DFT results

DFT-r2SCAN gives Sc₂InO in Cmcm, No. 63 a phonon-limited resistivity at 300 K along the best direction in r2SCAN, with any correction for spin-orbit coupling of 28.24 μΩ cm.

DFT-r2SCAN gives Ni3InN in Pm-3m a phonon-limited resistivity at 300 K along the best direction in r2SCAN, with any correction for spin-orbit coupling of 25.55 μΩ cm.

DFT-r2SCAN gives Nd2Ni2Rh in Cmce a phonon-limited resistivity at 300 K along the best direction in r2SCAN, with any correction for spin-orbit coupling of 35.63 μΩ cm.

DFT-r2SCAN gives Ti3NbC4 in R-3m (spin-orbit: if heavy) a phonon-limited resistivity at 300 K along the best direction in r2SCAN, with any correction for spin-orbit coupling of 18.55 μΩ cm, a ratio of the highest to the lowest resistivity by direction in r2SCAN, with any correction for spin-orbit coupling of 1.19, a phonon-limited resistivity at 77 K by Ziman's formula in r2SCAN, with any correction for spin-orbit coupling of 1.29 μΩ cm, a rise of the phonon-limited resistivity with temperature at 300 K in r2SCAN, with any correction for spin-orbit coupling of 0.492 % per K, a Drude lifetime of the electrons at 300 K of 10.1 fs and a plasma energy in r2SCAN of 4.83 eV.

DFT-r2SCAN predicts that Nb₆MoRu in I4/mmm, No. 139 has a phonon-limited resistivity at 300 K along the best direction in r2SCAN, with any correction for spin-orbit coupling of 6.94 μΩ cm.

DFT-r2SCAN gives Ca₂InN in Cmcm, No. 63 a phonon-limited resistivity at 300 K along the best direction in r2SCAN, with any correction for spin-orbit coupling of 66.51 μΩ cm.

DFT-r2SCAN predicts that Ca2Rh2Al in C2/c (spin-orbit: if heavy) has a phonon-limited resistivity at 300 K along the best direction in r2SCAN, with any correction for spin-orbit coupling of 18.24 μΩ cm, a ratio of the highest to the lowest resistivity by direction in r2SCAN, with any correction for spin-orbit coupling of 1.39, a phonon-limited resistivity at 77 K by Ziman's formula in r2SCAN, with any correction for spin-orbit coupling of 3.92 μΩ cm, a rise of the phonon-limited resistivity with temperature at 300 K in r2SCAN, with any correction for spin-orbit coupling of 0.358 % per K, a Drude lifetime of the electrons at 300 K in r2SCAN, with any correction for spin-orbit coupling of 18.6 fs and a plasma energy in r2SCAN, with any correction for spin-orbit coupling of 3.44 eV.

DFT-r2SCAN gives Sc₃AlN in Pm-3m, No. 221 a phonon-limited resistivity at 300 K along the best direction in r2SCAN, with any correction for spin-orbit coupling of 22.53 μΩ cm.